Simulation summary

[r²SCAN] Zn₂SnSiP₄ (102) surface (space group I-4): surface energy = 0.92 J/m²